Computed values

Q: What does optB86b-vdW on r²SCAN geometries give for Pt dissolved in Ti2N (#136) (Δμi ≤ 0 and vacancy E_f ≥ 0 as the only bounds on the rich limits, no limits from other compounds) (remark: not checked against measurements)?
A: The equilibrium activation energy of diffusion as an interstitial, from its most stable site (Ti-rich) is 1.71 eV and the equilibrium activation energy of diffusion as an interstitial, from its most stable site (N-rich) is 3.45 eV.

Q: What does RPBE on r²SCAN geometries give for Ru dissolved in VN (#187) (Δμi ≤ 0 and vacancy E_f ≥ 0 as the only bounds on the rich limits, no limits from other compounds) (remark: not checked against measurements; this route is in doubt)?
A: The equilibrium activation energy of diffusion as an interstitial, from its most stable site (V-rich) is 9.07 eV and the equilibrium activation energy of diffusion as an interstitial, from its most stable site (N-rich) is 11.02 eV.

Task: estimate the DFT (r2SCAN) result for Cu dissolved in Mo2C (#60) (Δμi ≤ 0 and vacancy E_f ≥ 0 as the only bounds on the rich limits, no limits from other compounds) (remark: not checked against measurements).
Answer: equilibrium activation energy of diffusion as an interstitial, from its most stable site (Mo-rich) 3.80 eV and equilibrium activation energy of diffusion as an interstitial, from its most stable site (C-rich) 4.05 eV

Q: What does PBEsol on r²SCAN geometries give for Al dissolved in Ta2N (#162) (Δμi ≤ 0 and vacancy E_f ≥ 0 as the only bounds on the rich limits, no limits from other compounds) (remark: not checked against measurements)?
A: The equilibrium activation energy of diffusion as an interstitial, from its most stable site (Ta-rich) is 6.46 eV and the equilibrium activation energy of diffusion as an interstitial, from its most stable site (N-rich) is 8.04 eV.

Q: What does optB86b-vdW on r²SCAN geometries give for Pd dissolved in TiN (#225) (Δμi ≤ 0 and vacancy E_f ≥ 0 as the only bounds on the rich limits, no limits from other compounds) (remark: not checked against measurements)?
A: The equilibrium activation energy of diffusion as an interstitial, from its most stable site (Ti-rich) is 6.76 eV and the equilibrium activation energy of diffusion as an interstitial, from its most stable site (N-rich) is 7.83 eV.

Task: estimate the PBEsol on r²SCAN geometries result for Li dissolved in WC (#187) (Δμi ≤ 0 and vacancy E_f ≥ 0 as the only bounds on the rich limits, no limits from other compounds) (remark: not checked against measurements).
Answer: equilibrium activation energy of diffusion as an interstitial, from its most stable site (W-rich) 4.94 eV and equilibrium activation energy of diffusion as an interstitial, from its most stable site (C-rich) 4.94 eV

Task: estimate the DFT (r2SCAN) result for Si dissolved in TiC (#225) (Δμi ≤ 0 and vacancy E_f ≥ 0 as the only bounds on the rich limits, no limits from other compounds) (remark: not checked against measurements).
Answer: equilibrium activation energy of diffusion as an interstitial, from its most stable site (Ti-rich) 5.20 eV and equilibrium activation energy of diffusion as an interstitial, from its most stable site (C-rich) 5.60 eV

Task: estimate the PBEsol on r²SCAN geometries result for dissolved Al in Mo2N (I41/amd) (rich limits set by the pure elements or spontaneous vacancies, ignoring other compounds) (remark: not checked against measurements; the host's order may not be its lowest; the perfect host can distort, which makes this less sure; a lower, rearranged form of the interstitial may be missing; a lower, disordered structure isn't counted; this route is in doubt).
Answer: equilibrium activation energy of diffusion as an interstitial, from its most stable site (Mo-rich) 6.46 eV and equilibrium activation energy of diffusion as an interstitial, from its most stable site (N-rich) 6.75 eV

Task: estimate the RPBE on r²SCAN geometries result for dissolved Al in WN (Pm-3m) (rich limits set by the pure elements or spontaneous vacancies, ignoring other compounds) (remark: not checked against measurements; this route is in doubt).
Answer: equilibrium activation energy of diffusion as an interstitial, from its most stable site (W-rich) 6.97 eV and equilibrium activation energy of diffusion as an interstitial, from its most stable site (N-rich) 6.97 eV

Task: estimate the DFT (r2SCAN) result for dissolved Al in WSi2 (I4/mmm) (rich limits set by the pure elements or spontaneous vacancies, ignoring other compounds) (remark: not checked against measurements; may not be converged with the cell's size; this route is in doubt).
Answer: equilibrium activation energy of diffusion as an interstitial, from its most stable site (W-rich) 7.44 eV and equilibrium activation energy of diffusion as an interstitial, from its most stable site (Si-rich) 6.97 eV

Q: What does DFT (r2SCAN) give for dissolved Cu in NbN (P-6m2) (rich limits set by the pure elements or spontaneous vacancies, ignoring other compounds) (remark: not checked against measurements)?
A: The equilibrium activation energy of diffusion as an interstitial, from its most stable site (Nb-rich) is 6.97 eV and the equilibrium activation energy of diffusion as an interstitial, from its most stable site (N-rich) is 9.63 eV.

Q: What does optB86b-vdW on r²SCAN geometries give for Cu dissolved in MoN (#62) (Δμi ≤ 0 and vacancy E_f ≥ 0 as the only bounds on the rich limits, no limits from other compounds) (remark: not checked against measurements; the perfect host can distort, which makes this less sure; this route is in doubt)?
A: The equilibrium activation energy of diffusion as an interstitial, from its most stable site (Mo-rich) is 6.06 eV and the equilibrium activation energy of diffusion as an interstitial, from its most stable site (N-rich) is 7.14 eV.

Q: What does PBEsol on r²SCAN geometries give for Si dissolved in Zr (#194) (remark: the same calculation in r2SCAN missed its lab check)?
A: The equilibrium activation energy of diffusion as an interstitial, from its most stable site is 1.86 eV.

Q: What does RPBE on r²SCAN geometries give for Ta dissolved in Ti5Si3 (#193) (Δμi ≤ 0 and vacancy E_f ≥ 0 as the only bounds on the rich limits, no limits from other compounds) (remark: not checked against measurements)?
A: The equilibrium activation energy of diffusion as an interstitial, from its most stable site (Ti-rich) is 3.74 eV and the equilibrium activation energy of diffusion as an interstitial, from its most stable site (Si-rich) is 4.94 eV.

Q: What does PBEsol on r²SCAN geometries give for Co dissolved in Ta (#229) (remark: the same calculation in r2SCAN missed its lab check)?
A: The equilibrium activation energy of diffusion as an interstitial, from its most stable site is 2.60 eV.

Q: What does DFT (r2SCAN) give for Si dissolved in TiB2 (#191) (Δμi ≤ 0 and vacancy E_f ≥ 0 as the only bounds on the rich limits, no limits from other compounds) (remark: not checked against measurements; may not be converged with the cell's size; this route is in doubt)?
A: The equilibrium activation energy of diffusion as an interstitial, from its most stable site (Ti-rich) is 10.22 eV and the equilibrium activation energy of diffusion as an interstitial, from its most stable site (B-rich) is 8.71 eV.

Task: estimate the optB86b-vdW on r²SCAN geometries result for dissolved Co in V2N (P-31m) (rich limits set by the pure elements or spontaneous vacancies, ignoring other compounds) (remark: not checked against measurements).
Answer: equilibrium activation energy of diffusion as an interstitial, from its most stable site (V-rich) 2.95 eV and equilibrium activation energy of diffusion as an interstitial, from its most stable site (N-rich) 4.59 eV

Q: What does optB86b-vdW on r²SCAN geometries give for Ta dissolved in HfN (#225) (Δμi ≤ 0 and vacancy E_f ≥ 0 as the only bounds on the rich limits, no limits from other compounds) (remark: not checked against measurements)?
A: The equilibrium activation energy of diffusion as an interstitial, from its most stable site (Hf-rich) is 11.79 eV and the equilibrium activation energy of diffusion as an interstitial, from its most stable site (N-rich) is 13.45 eV.

Task: estimate the PBEsol on r²SCAN geometries result for Al dissolved in MoC (#187) (Δμi ≤ 0 and vacancy E_f ≥ 0 as the only bounds on the rich limits, no limits from other compounds) (remark: not checked against measurements).
Answer: equilibrium activation energy of diffusion as an interstitial, from its most stable site (Mo-rich) 4.46 eV and equilibrium activation energy of diffusion as an interstitial, from its most stable site (C-rich) 4.91 eV

Task: estimate the optB86b-vdW on r²SCAN geometries result for Mo dissolved in TaSi2 (#180) (Δμi ≤ 0 and vacancy E_f ≥ 0 as the only bounds on the rich limits, no limits from other compounds) (remark: not checked against measurements).
Answer: equilibrium activation energy of diffusion as an interstitial, from its most stable site (Ta-rich) 5.76 eV and equilibrium activation energy of diffusion as an interstitial, from its most stable site (Si-rich) 7.13 eV

Task: estimate the PBEsol on r²SCAN geometries result for Au dissolved in NiSi (#62) (Δμi ≤ 0 and vacancy E_f ≥ 0 as the only bounds on the rich limits, no limits from other compounds) (remark: not checked against measurements).
Answer: equilibrium activation energy of diffusion as an interstitial, from its most stable site (Ni-rich) 4.03 eV and equilibrium activation energy of diffusion as an interstitial, from its most stable site (Si-rich) 4.05 eV

Q: What does DFT (r2SCAN) give for Ag dissolved in Ti (#194) (remark: this method missed its lab check)?
A: The equilibrium activation energy of diffusion as an interstitial, from its most stable site is 3.07 eV.